| crystal | space group | case | functional | remark | strain along the (11-20) plane normal [%] |
|---|---|---|---|---|---|
| MnB2 | P6/mmm | -3.6% biaxial strain parallel to (11-20) | PBE | not the ground state | 1.792 |
| hexagonal YPdAl | - | -2% biaxial strain parallel to (11-20) | PBE | - | 2.338 |
| TiCo6Ge6 | P6/mmm | +2% biaxial strain parallel to (11-20) | PBEsol | - | -1.299 |
| PbSn2SSe2 | P-3m1 | -2.4% biaxial strain parallel to (11-20) | PBEsol | - | 1.893 |
| wurtzite SiC | - | +2% biaxial strain parallel to (11-20) | PBEsol | - | -0.595 |
| ordered Hg0.5Zn0.5S | P3m1 | +2% biaxial strain parallel to (11-20) | PBEsol | - | -2.020 |
| CeOTe | P3m1 | -1.6% biaxial strain in the (11-20) plane | PBE | - | 1.249 |
| InGaNAs | R3m | -1% biaxial strain parallel to (11-20) | PBEsol | - | 1.770 |
| AlInPAs | R3m | +0.8% biaxial strain in the (11-20) plane | PBE | - | -0.481 |
| InGaO3 | R32 | -0.5% biaxial strain parallel to (11-20) | PBE | - | 0.435 |
| La8Te | P-62m | +1.5% biaxial strain in the (11-20) plane | PBEsol | - | -1.352 |
| Cu5Zn | P-3m1 | -1.2% biaxial strain in the (11-20) plane | PBEsol | - | 1.312 |